| Compound | Symmetry | Functional | Result |
|---|---|---|---|
| monoclinic C₁₈H₂₄Br₄I₂S₈ | C2/m | r2SCAN+rVV10 | main component Vzz of the EFG tensor at I 156 ×10²¹ V/m²; EFG asymmetry parameter η at the I site 0.03; magnitude of the I quadrupole coupling constant 2592 MHz; highest nuclear quadrupole resonance frequency of iodine 777 MHz; main component Vzz of the EFG tensor at Br 45.0 ×10²¹ V/m²; EFG asymmetry parameter η at the Br site 0.09 |
| monoclinic lanthanum bismuth titanium oxide LaBi₃Ti₃O₁₂ | Pc | r2SCAN shifted to the HSE06 gap | principal refractive index at 589 nm (axis close to the bc-plane normal) 2.39; 589 nm refractive index for polarization 7° off the c-axis 2.40; refractive index for 589 nm light polarised parallel to the b-axis 2.43 |
| orthorhombic lithium thallium uranium sulfide LiTlUS₃ | Cmcm | r2SCAN meta-GGA | me*[100] 2.1 m_0; electron effective mass along [001] 2.6 m_0; me*[010] 6.1 m_0 |
| tetragonal La₅Cu₄AuAl₁₅ intermetallic | I4mm | r2SCAN meta-GGA | avg. Bader charge (La) 1.38 e; avg. Bader charge (Cu) -2.21 e; avg. Bader charge (Au) -3.07 e; avg. Bader charge (Al) 0.33 e |
| SrSiF | R-3m | r2SCAN meta-GGA | minimum Si–Si interatomic distance 2.46 Å; NN Sr–F separation 2.48 Å |
| BaAgAl2 | Cmcm | r2SCAN meta-GGA | main component Vzz of the EFG tensor at Al 1.57 ×10²¹ V/m²; EFG asymmetry parameter η at the Al site 0.41; magnitude of the Al quadrupole coupling constant 5.56 MHz; highest nuclear quadrupole resonance frequency of aluminum 1.62 MHz |
| orthorhombic sodium gold sulfide NaAuS | Ccce | r2SCAN meta-GGA | Au 5d PDOS per atom integrated over occupied states 9.6; occupied Au 5d band center relative to the valence band maximum -2.90 eV; S 3p PDOS per atom integrated over occupied states 5.0; occupied S 3p band center relative to the valence band maximum -2.47 eV |
| rhombohedral Al₂RaAs₂O₇ | R32 | r2SCAN meta-GGA | calculated Eg (direct) 4.93 eV; calculated band-gap energy (incl. SOC) 4.89 eV |
| monoclinic C₁₄H₁₆N₂O₆S₂ | P2₁/c | r2SCAN+rVV10 | main component Vzz of the EFG tensor at N -5.22 ×10²¹ V/m²; EFG asymmetry parameter η at the N site 0.42; magnitude of the N quadrupole coupling constant 2.58 MHz; highest nuclear quadrupole resonance frequency of nitrogen 2.20 MHz; main component Vzz of the EFG tensor at S -20.0 ×10²¹ V/m²; EFG asymmetry parameter η at the S site 0.37 |
| triclinic C₁₂H₈O₃S | P1̄ | r2SCAN+rVV10 shifted to the HSE06 gap | static index of refraction (electronic only) 1.85; high-frequency dielectric constant 3.42; RI at 589 nm 1.91; birefringence in the long-wavelength limit 0.443; Δn(589 nm) 0.509; νd 19 |
| tetragonal bismuth oxide BiO₂ | P4₂/mnm | r2SCAN meta-GGA | main component Vzz of the EFG tensor at Bi 18.7 ×10²¹ V/m²; EFG asymmetry parameter η at the Bi site 0.25; magnitude of the Bi quadrupole coupling constant 191 MHz; highest nuclear quadrupole resonance frequency of bismuth 31.7 MHz; main component Vzz of the EFG tensor at O -11.4 ×10²¹ V/m²; EFG asymmetry parameter η at the O site 0.00 |
| orthorhombic Zr₅Ir₂In₄ intermetallic | Pbam | r2SCAN meta-GGA | ρλ figure of merit along the worst transport axis 111 ×10⁻¹⁶ Ω m² |
| ScO | Pmmn | r2SCAN meta-GGA | visible light transmittance of a 10 nm film 68 %; hyperbolic window width 0.19 eV; average imaginary part of the interband relative permittivity (800–2500 nm) 8.2 |
| trigonal Sn₂PoS₆ | P3̄1m | r2SCAN+rVV10 | valence-band separation Ev1 − Ev2 0.61 eV |
| triclinic C₁₄H₁₀F₂O₄S₂ | P1̄ | r2SCAN+rVV10 | average Bader volume of C 8.4 Å³; average Bader volume of H 6.4 Å³; average Bader volume of O 13.3 Å³; average Bader volume of S 24.3 Å³; average Bader volume of F 16.9 Å³ |
| monoclinic C₄H₇N₃O₂S | P2/c | r2SCAN+rVV10 shifted to the HSE06 gap | direct absorption edge (α = 1 μm⁻¹) 4.19 eV; calculated absorption onset relative to the band gap 0.00 eV; direct absorption edge (α = 10 μm⁻¹) 4.23 eV; linear absorption coefficient (direct transitions, 589 nm) 0.00 per μm; photovoltaic efficiency limit of a 0.5 μm film from direct optical transitions 0.0 % |